Calculated properties

At the PBEsol level, Cu3TaSe2S2 [Cmm2] shows a formation energy per atom of -0.56 eV atom⁻¹.
According to PBEsol, the (11-20) facet of In3P2As [P3m1] (slab thickness = 6.3 Å) has a conduction band minimum below the vacuum level of 4.63 eV.
At the PET-MAD-S 1.6+D3(BJ) (machine-learned potential) level, a sheet of BiSbSeTe2 [C2/m] (1 layer) shows a formation energy per atom of -0.22 eV atom⁻¹.
At the r2SCAN level, a neutral oxygen vacancy (site 3 of 3) in a sheet of H2Al2SO3 (32-atom host supercell, chemical potentials taken from the elemental phases) (remark: doubtful: it includes the strain energy of another functional's geometry) shows an E_f of 4.53 eV.